Calculated properties

formula & space group & method & remark & result \\
\hline
La3AlVSe7 & P63 & r²SCAN+rVV10 & - & √⟨u²⟩ per Cartesian component for La at 0 K 0.038 Å; √⟨u²⟩ per Cartesian component for Al at 0 K 0.051 Å; √⟨u²⟩ per Cartesian component for V at 0 K 0.045 Å; √⟨u²⟩ per Cartesian component for Se at 0 K 0.043 Å \\
AgInTeS$_{4}$ & Imma, #74 & r²SCAN with spin–orbit coupling & The undoped crystal's own electrons and holes change the coefficient by 10 μV/K or more up to 10¹⁸ per cm³ at 600 K and up to 10¹⁹ at 900 K, and the second set's often at heavier doping and lower temperature too. Those values, of which some even have their sign reversed, hang on the gap, and on giving electrons and holes the same relaxation time. r2SCAN usually makes a gap too narrow. HSE06 gives these bands a gap of 1.16 eV & intrinsic electrical conductivity in the a direction divided by the relaxation time at 600 K 0.0041 ×10¹⁸ per Ω m s; intrinsic electrical conductivity in the a direction divided by the relaxation time at 900 K 0.089 ×10¹⁸ per Ω m s; ratio of b-axis electrical conductivity to relaxation time at 600 K without doping 0.011 ×10¹⁸ per Ω m s; ratio of b-axis electrical conductivity to relaxation time at 900 K without doping 0.26 ×10¹⁸ per Ω m s; intrinsic c-axis conductivity normalised by the relaxation time τ at 600 K 0.0042 ×10¹⁸ per Ω m s; intrinsic c-axis conductivity normalised by the relaxation time τ at 900 K 0.085 ×10¹⁸ per Ω m s \\